{"compound": "α-cristobalite SiO2(101) surface with 4.9 single silanol groups per nm²", "system": "band of the bend of OH bonded to Si (mixed with the motion of the slab's own bonds; one mode per cell) at the reacting site before the step O-HfCl3* + H2 → O-HfHCl2* + HCl (earlier: HfCl4 binds at O-H and loses Cl as HCl), cell covering 1.6 square nanometres", "method": "GGA-PBEsol", "remark": "such values missed their lab check in r2SCAN+rVV10; less sure, as it couples to atoms that were held", "harmonic wavenumber [cm-1]": 837}